DFT results

compound  system  theory  solute-to-nearest-Rh distance for the In solute [Å]  Bader charge of the In solute [e]  atomic volume of the In solute (Voronoi) [Å^3]
In at the Rh Σ3 (112)[1-10] symmetric tilt GB (fcc)  energetically preferred site, 0.71 nm² of boundary area per solute atom  r2SCAN meta-GGA  2.67  0.81  16.0